{"compound": "Mo6LiK3Se8", "space_group": "P-1, triclinic", "method": "r²SCANh", "calculated band gap E_g [eV]": 1.46}
{"compound": "Zn3Ni12Mo", "space_group": "P4/mmm, tetragonal", "method": "DFT (r2SCAN)", "calculated band gap E_g [eV]": 0.00}
{"compound": "La3Si4", "space_group": "Immm, orthorhombic", "method": "DFT (r2SCAN)", "calculated band gap E_g [eV]": 0.00}
{"compound": "ThCe2PbGe4O16", "space_group": "C2, monoclinic", "method": "hybrid DFT (HSE06)", "calculated band gap E_g [eV]": 2.37}